Calculated properties

PBEsol+SOC predicts that ScSn3 in No. 194 has a DOS near E_F (about ±0.4 eV) of 0.601 states/eV per atom.